First-principles data

KAuTe2 [P4/mbm] by HSE06 hybrid DFT -> enthalpy of formation -0.58 eV per atom
(10-10)-oriented hexagonal Zr6PdTe2 surface [P-62m], t_film = 6.7 Å by DFT (PBEsol) -> electronic DOS in a window of about ±0.2 eV centered on the Fermi energy 1.543 states/eV per atom
(11-20)-oriented trigonal RuRhCoAl surface [P3m1], t_film = 4.1 Å by HSE06 hybrid DFT (remark: doubtful: it includes the strain energy of another functional's geometry) -> γ_surf 2.06 J m⁻²
(1 1 0)-oriented monoclinic Ce2AuP2O surface [C2/m], t_film = 3.9 Å by DFT (PBEsol) -> electronic DOS in a window of about ±0.2 eV centered on the Fermi energy 2.769 states/eV per atom, spin polarization near the Fermi level 88.70 %, maximum atom-resolved spin moment 0.518 μ_B
rhombohedral CoCuO3 [R-3], Fe_Co center, 1 out of 8 by r2SCAN meta-GGA (remark: doubtful) -> electronic DOS in a window of about ±0.4 eV centered on the Fermi energy 0.371 states/eV per atom, spin polarization near the Fermi level -66.03 %, maximum atom-resolved spin moment 1.925 μ_B
(0 0 1)-oriented B-ditantalum pentoxide surface [C2/c], t_film = 5.4 Å by DFT (PBEsol) -> valence band maximum below the vacuum level 7.51 eV
rhombohedral Sn3PtS8 [R-3m], S_Sn× center, 24-atom cell, μi = μi(pure element) by rev-vdW-DF2 -> defect formation energy 2.68 eV
SrPt2InSb [P21/m], (010) surface, 9.0 Å film by HSE06 hybrid DFT -> electronic DOS in a window of about ±0.2 eV centered on the Fermi energy 0.414 states/eV per atom
tetragonal TaMnPt2 [P4/mmm], Pt_Mn× center, 32-atom cell, μi = μi(pure element) by DFT (PBEsol) -> defect formation energy -0.13 eV
CoPdNi [P3m1] by DFT-LDA (remark: doubtful: it includes the strain energy of another functional's geometry) -> enthalpy of formation 0.12 eV per atom
Hf2N2Se [Immm], (010) surface, 12.3 Å film by r2SCAN+D3(BJ) -> CBM depth below vacuum 2.92 eV
trigonal carborundum [P3m1], Te_Si center (site 4 of 5), 1 out of 20 by r2SCAN meta-GGA -> cell parameter a 3.106 angstrom, lattice constant c 12.72 angstrom, doped-site bond distance d_avg, averaged over the 4 nearest neighbours 2.132 angstrom, atomic volume change ΔΩ/Ω0 2.851 %